- diamond cubic Si (Fd-3m), Te on Si's site: r2SCAN with HSE06 band edges (remark: such peaks were too low in GaN) emission peak if radiative (hole capture at charge +1) 0.59 eV
- orthorhombic Ga₄NiY (Cmcm, No. 63), after r2SCAN structural relaxation, unit cell with a < c < b: PBEsol product ρλ of resistivity and mean free path (constant mean free path, along a) 13.2 ×10⁻¹⁶ Ω m², product ρλ of resistivity and mean free path (constant mean free path, along b) 24.2 ×10⁻¹⁶ Ω m², product ρλ of resistivity and mean free path (constant mean free path, along c) 14.1 ×10⁻¹⁶ Ω m², product ρλ of resistivity and mean free path (constant mean free path, from the conductivity's mean over directions) 15.9 ×10⁻¹⁶ Ω m²
- Mo(110) whose terrace holds 3.6 Cl atoms per nm², etch step *MoCl3 + *Cl → MoCl4(g) (the Mo is an adatom, and takes Cl from the terrace), lateral cell area of 1.12 nm²: rev-vdW-DF2//r2SCAN+rVV10 (remark: not checked against measurements) activation barrier 0.53 eV
- zinc-blende InAs (F-43m), Er on In's site, neutral, 1e20 defects/cm³: r2SCAN + T-matrix and Boltzmann transport (remark: this method missed its lab check; the host's gap nearly or wholly closes in this functional) mean phonon-defect scattering rate from the force-constant change alone (0.5 THz) 0.19 ns⁻¹, mean phonon-defect scattering rate from the force-constant change alone (1 THz) 7.2 ns⁻¹, mean phonon-defect scattering rate from the force-constant change alone (1.5 THz) 44 ns⁻¹, mean phonon-defect scattering rate from the force-constant change alone (2 THz) 19 ns⁻¹
- bare molybdenum(110) versus amorphous TiO₂, OH coverage 4.1 nm⁻², initial uptake of MoO2Cl2 after the inhibitor ethanol (100 Pa; a layer with a one-molecule gap in each cell wherever it stays), partial pressure of the precursor: 10 Pa: transition-state theory on rev-vdW-DF2//r2SCAN+rVV10 (no better than guessing on published processes) (remark: this method missed its lab check on sticking probabilities; first steps on ideal surfaces, not a film's selectivity; one patch of a glass that a learned potential made; the limits are for a further step that takes 1 s or no time; this approach missed its lab check on selectivity; uptake on Mo(110) is rough) lower limit of log10 of the uptake rate on Mo(110) over that on TiO2 (250 °C) 0.0, upper limit of log10 of the uptake rate on Mo(110) over that on TiO2 (250 °C) 5.2
- amorphous Ta₂O₅ with 4.7 OH/nm², reaction O-H* + Ru(EtCp)2 → O-Ru(EtCp)* + EtCpH (Ru(EtCp)2 = bis(ethylcyclopentadienyl)ruthenium) at a full inhibitor layer of butylphosphonic acid (bound by BuPO3H2 + OH* → PC4H10O3* + H2O; 4.7 per nm²), less one molecule per cell,, lateral cell area: 1.27 nm²: HSE06-D3(BJ)//r2SCAN+rVV10 (remark: not checked against measurements; from a constrained structure, not a true saddle; one patch of a glass that a learned potential made; the reference layer relaxed to a lower form; the slab has a lower form) transition-state energy (relative to the separated reactants) 2.45 eV, activation barrier (from the adsorbed state) 3.24 eV, shift of the transition-state energy by the inhibitor (inhibited less uninhibited surface, each at its best site) 2.36 eV
- the gas-phase ion-pair formation e⁻ + BMe2(NEtMe) → BMe(NEtMe)⁺ + CH3⁻ + e⁻: B2GP-PLYP-D3(BJ)//ωB97X-D3(BJ) (remark: not checked against measurements) thermochemical threshold energy at 0 K 9.77 eV
- rhombohedral Pd₄Lu₃ (R-3, No. 148), crystal structure from r2SCAN: r2SCAN + SOC + Boltzmann transport with a constant relaxation time (remark: the same calculation in r2SCAN missed its lab check on Hall coefficients for a constant mean free path; the mean Hall coefficient's sign depends on the scattering that is assumed) ordinary weak-field Hall coefficient at 295 K (negative if electron-like) (field along a) -1.11 ×10⁻¹⁰ m³/C, ordinary weak-field Hall coefficient at 295 K (negative if electron-like) (field along c) -1.45 ×10⁻¹⁰ m³/C, ordinary weak-field Hall coefficient at 295 K (negative if electron-like) (averaged over directions) -1.22 ×10⁻¹⁰ m³/C
- gas-phase dissociative ionization e⁻ + Ir(acac) → Ir⁺ + acac + 2 e⁻, acac: acetylacetonato: ωB97M-V//ωB97X-D3(BJ) (remark: not checked against measurements; includes a large, rough spin-orbit shift; a ground state's spin is unsure) thermochemical threshold energy at 0 K 11.96 eV
- Si₀.₅Ge₀.₅(100)-2×1 capped with one H per dimer atom, etch step (*Ge)2(*SiH)GeH + HF(g) → (*Ge)(*SiH)GeHF + *GeH (HF breaking the Ge-Ge back bond), lateral cell area of 1.22 nm²: HSE06-D3(BJ)//r2SCAN+rVV10 (remark: r2SCAN+rVV10 missed its lab check on barriers; one random arrangement of the alloy) activation barrier (from the adsorbed state) 1.85 eV, transition-state energy (relative to the separated reactants) 1.66 eV, reverse barrier 1.17 eV, overall barrier (largest rise from any state to a later one) 1.85 eV
- amorphous ternary oxide containing indium and zinc in a mole ratio of 1 to 2, Zn atom (bonded to 4 O; 3.46 Å from the defect) at an O vacancy (charge +2; the missing O was bonded to 4 In; nearest metals In at 2.1 Å, In at 2.2 Å, In at 2.4 Å, In at 2.8 Å and Zn at 3.0 Å): HSE06 on r2SCAN geometries (remark: such values missed their lab check; a learned potential made the glass; includes a lasting rearrangement of the glass; the sign means little, as η is near 1) quadrupole coupling C_Q of ⁶⁷Zn 18.9 MHz
- reaction LaOCl(g) + e⁻ → LaO(g) + Cl⁻(g): B2GP-PLYP-D3(BJ)//ωB97X-D3(BJ) (remark: not checked against measurements) thermochemical threshold energy at 0 K 1.38 eV
- wurtzite ZnO (P6₃mc, No. 186), nitrogen dopant on an oxygen site next to the zinc self-interstitial, charge +2, spin 1/2, about C1 symmetry, nucleus: Zn with 3 O at 1.85 to 2.20 Å, 1 N at 1.97 Å and 2 Zn at 2.48 to 2.67 Å, 1.97 Å from the atom with the most spin: PBEsol on HSE06 geometries (remark: the isotropic part lacks core polarization) isotropic ⁶⁷Zn hyperfine coupling a -14.4 MHz, axial ⁶⁷Zn hyperfine coupling b (A∥ = a + 2b) -1.73 MHz
- CHCNCH(ads) → CHCNC(ads) + H(ads) on IrAl(110) with mixed Al/Ir termination: rev-vdW-DF2 C-H distance in the transition state (breaking bond) 1.51 Å, magnitude of the transition state's imaginary frequency (rigid slab) 1162 cm-1, net Bader charge on the adsorbate in the transition state -1.39 e, zero-point correction to the forward barrier -0.19 eV
- tetragonal AlTi (P4/mmm, No. 123), isolated [001] wire in vacuum, 0.45 nm in diameter,, indices of the four-atom cell, 4 atoms per repeat, as Al2Ti2: RPBE on rescaled r2SCAN geometries density of states at the Fermi level 0.519 states/(eV atom)
- rutile SnO2 (P42/mnm), P on O's site, in its lowest form at each charge: DD-r2SCAN (remark: the same atoms are lower as another defect; a doubtful state; not checked against measurements) lowest principal value of the elastic dipole (positive if it expands the crystal) (charge +3, Fermi level at the valence band top) 26.4 eV, middle principal value of the elastic dipole (positive if it expands the crystal) (charge +3, Fermi level at the valence band top) 28.6 eV, highest principal value of the elastic dipole (positive if it expands the crystal) (charge +3, Fermi level at the valence band top) 33.8 eV
- cubic AlRu (Pm-3m, No. 221), under (001)[100] shear, all other stress components relaxed: r2SCAN stiffness of the softest long-wavelength acoustic wave (at 14% shear strain) 69.7 GPa
- a-In-Zn-O (In:Zn = 1:5) containing an O_i defect, at a site where it rests at charge 0 as a peroxide ion, with O bonded to Zn at 1.99 Å, In at 2.21 Å, and O bonded to Zn at 2.03 Å, In at 2.20 Å, In at 2.47 Å: HSE06 (remark: a learned potential made the glass; not checked against measurements, and a related check on crystals missed; the RPA puts such levels lower in energy; one site in one model) transition level below conduction band (0/-2) 0.72 eV
- reaction AlH3(N(CH3)3)* → AlH2(N(CH3)3)* + H* on Al/Ni-terminated NiAl(110) precovered with 12.8 Al per nm², simulation cell of 0.94 nm² in the surface plane: harmonic transition-state theory on r2SCAN+rVV10//rev-vdW-DF2 (remark: the same calculation in rev-vdW-DF2 missed its lab check on clean surfaces' barriers; may be too fast, as any rise to the separated fragments isn't counted) log10 of the forward rate constant in s⁻¹ (200 °C) 12.5, log10 of the forward rate constant in s⁻¹ (300 °C) 12.6, log10 of the forward rate constant in s⁻¹ (400 °C) 12.7, log10 of the reaction probability per collision from the gas (300 °C) 0.0
- the aqueous cleavage of the Si-C bond of Si(OH)3-CH2SiH3 (a cluster model of SiC or SiCO) by F⁻, 2 further explicit waters, etchant at 1 mol/L, associative path: PBE0-D3(BJ)/SMD//B3LYP-D4 (remark: this method missed its lab check) Gibbs energy barrier at 25 °C (largest rise from the reactants or any minimum reached first) 120.5 kJ/mol, log10 of the Eyring rate per bond in s⁻¹ (25 °C, 1 mol/L of etchant) -8.3
- MoOCl₂ adsorbed on Si-terminated t-MoSi₂(112): optB88-vdW//rev-vdW-DF2 (remark: the same calculation in rev-vdW-DF2 missed its lab check on binding energies; some starts fell apart, so it may be short-lived) harmonic free energy of adsorption at 10 Pa (200 °C) -2.48 eV, harmonic free energy of adsorption at 10 Pa (300 °C) -2.18 eV, harmonic free energy of adsorption at 10 Pa (400 °C) -1.88 eV
- B-substituted 3C-SiC (F-43m, 0.926% of the Si sublattice, dopant concentration 4.5×10²⁰ cm⁻³), periodically repeated neutral dopants, lattice constants fixed at the undoped r2SCAN values, no SOC: LAK on r2SCAN geometries (remark: the same calculation in HSE06 missed its lab check) optical effective mass (undoped host with as many holes in rigid bands) 0.686 m_e, unscreened plasma energy (undoped host with as many holes in rigid bands) 0.949 eV
- a shorted capacitor of tetragonal (P4mm) KNbO3 (001) between Ir(001) electrodes, 17 cation planes thick, ending in NbO2, fcc Ir strained to fit the film, abrupt single-domain model: r2SCAN+rVV10 (remark: not checked against measurements) out-of-plane strain in the film's middle (relative to the bulk at the same in-plane lattice) -1.0 %, mean out-of-plane polar cation-anion offset in the bulk 0.14 Å
- (2,4-dimethylpentadienyl)(ethylcyclopentadienyl)ruthenium adsorbed on diamond(100)-(2×1), with one H on each dimer atom, coverage 0.99 per nm², intact: ωB97M-V//r2SCAN+rVV10 (remark: not checked against measurements) adsorption energy (negative if bound) -0.91 eV
- amorphous SiO2 with 4.1 OH per nm², reaction O-[C3H9Si]* + HfCl4 → O-HfCl3* + [C3H9Si]Cl at a full inhibitor layer of (dimethylamino)trimethylsilane (bound by SiMe3(NMe2) + H* → SiC3H9* + C2H7N; 2.8 per nm²), 1.45 nm² cell, gas at 10 Pa: transition-state theory on ωB97M-V//r2SCAN+rVV10 (remark: not checked against measurements; one patch of a glass that a learned potential made; the slab has a lower form; with estimated vibrations) log10 of the rate constant of the reaction from the adsorbed state in s⁻¹ (250 °C) 0.3
- Zn-Zr co-doped h-BN-like GaN (8.33% Zn, 8.33% Zr of cation sites), constrained to be planar, unstressed, disorder represented by a single Ga₄₀Zn₄Zr₄N₄₈ quasirandom cell: r2SCAN (remark: not checked against measurements) energy relative to the wurtzite phase 367.7 meV per formula unit
- polar orthorhombic (space group No. 29) HfO₂ co-substituted with Y (3.12% of cation sites) and Sc (3.12% of cation sites) plus compensating O-site vacancies (1.56% of O sites), unstressed, disorder represented by a single Hf₃₀YScO₆₃ quasirandom cell: HSE06 (remark: not checked against measurements) mean optical permittivity 4.36
- LaNi2Sn2 (P4/nmm), r2SCAN structure: PBEsol + Boltzmann transport with a constant mean free path (remark: the same calculation in r2SCAN missed its lab check) ordinary weak-field Hall coefficient at 295 K (negative if electron-like) (field along a) 0.973 ×10⁻¹⁰ m³/C, ordinary weak-field Hall coefficient at 295 K (negative if electron-like) (field along c) -0.567 ×10⁻¹⁰ m³/C, ordinary weak-field Hall coefficient at 295 K (negative if electron-like) (averaged over directions) 0.460 ×10⁻¹⁰ m³/C
- hexagonal Ni₃Li₅N₃ (P-62m, No. 189): r2SCAN (remark: not checked against measurements) ballistic conductance per area (across the (0001) plane) 1.28 ×10¹⁵ S/m², ballistic conductance per area (across the (10-10) plane) 0.117 ×10¹⁵ S/m², ballistic conductance per area (across the (11-20) plane) 0.122 ×10¹⁵ S/m², ballistic conductance per area (across the (10-11) plane) 1.09 ×10¹⁵ S/m², ballistic conductance per area (mean over all planes) 0.654 ×10¹⁵ S/m²
- amorphous ternary oxide containing indium and gallium in a mole ratio of 1 to 5, O atom (bonded to 2 In and 1 Ga at 1.84 to 2.11 Å), pristine, quenched model 1: LAK on r2SCAN geometries (remark: such values missed their lab check; a learned potential made the glass) quadrupole coupling C_Q of ¹⁷O 5.37 MHz
- HCOOH* + F* -> HCOO* + HF* on Ru (0001): harmonic transition-state theory on RPBE//rev-vdW-DF2 log10 of the backward rate constant in s⁻¹ (300 °C, per site at unit coverages) 9.7
- aq. reaction producing SiH₃(NH₂) + Si(OH)(NH₂)(NHSiH₃)₂ from NH₃ + Si(OH)(NHSiH₃)₃, undissociated species, c = 1 mol/L, pure H2O as implicit solvent only: LC-ωPBE-D3(BJ)/SMD//B3LYP-D4 (remark: checked against only a few measurements) Gibbs energy of reaction at 25 °C 15.8 kJ/mol